We ran PBEsol on a tetragonal Pb₃S₂Se(110) slab (space group I4/mmm) (9.1 Å thick film) and found that its VBM depth below vacuum is 4.46 eV.

When a sheet of trigonal magnesium alanate (MgAl₂H₈) (space group P3̄m1) (3 ML) is calculated with PBE+D3(BJ), the VBM depth below vacuum is 7.74 eV.

When a rhombohedral ordered K₂Se₀.₅Te₀.₅(112̄0) slab (space group R3̄m) (5.6 Å thick film) is calculated with HSE06@PBE, the VBM depth below vacuum is 4.12 eV.

We ran r2SCAN+D3(BJ) on an alpha-quartz silica(0001) slab (7.3 Å thick film) and found that its VBM depth below vacuum is 8.77 eV. Measurements on SiO2 (amorphous) find an ionisation energy of 9.4 eV.

We ran PBEsol on the (110) surface of beta-HgS (space group F-43m) (8.3 Å film) and found that its VBM depth below vacuum is 5.57 eV. Measurements on HgS (phase not stated) find an ionisation energy of 5.9 eV (photoelectric threshold).

When a tetragonal ordered Sn₀.₅Ge₀.₅O₂(100) slab (space group P4̄2₁m) (9.2 Å thick film) is calculated with r2SCAN, the VBM depth below vacuum is 8.37 eV.

When a sheet of rhombohedral TlGaSeTe (space group R3m) (2 ML) is calculated with rev-vdW-DF2 (remark: doubtful), the VBM depth below vacuum is 4.48 eV.

We ran PBE on the (100) surface of Pb5S4Se (space group C2/m) (12.3 Å film) and found that its VBM depth below vacuum is 4.79 eV.

We ran HSE06 on a sheet of Hf₂TiS₆ and found that its VBM depth below vacuum is 6.66 eV.

We ran PBEsol+U on the (010) surface of Li2TiO3 (space group Immm) (5.9 Å film) and found that its VBM depth below vacuum is 4.86 eV.

When the (110) surface of LiGaS2 (space group I-42d) (8.0 Å film) is calculated with optB88-vdW, the VBM depth below vacuum is 6.40 eV.

When the (001) surface of Ag2CO3 (space group P21/m) (9.8 Å film) is calculated with r2SCAN, the VBM depth below vacuum is 6.41 eV.

When a rock-salt tin telluride(001) slab (space group Fm3̄m) (15.7 Å thick film) is calculated with HSEsol, the VBM depth below vacuum is 4.30 eV.

When a monoclinic TiGe₂O₆(001) slab (space group C2) (11.6 Å thick film) is calculated with PBEsol, the VBM depth below vacuum is 8.34 eV.

When the (100) facet of tetragonal hafnium oxide (HfO₂) (space group P4₂/nmc) (5.3 Å thick film) is calculated with HSE06@PBE, the VBM depth below vacuum is 5.86 eV.

We ran HSE06@PBE on the (11-20) surface of MgCdS2 (space group P3m1) (10.2 Å film) and found that its VBM depth below vacuum is 6.88 eV.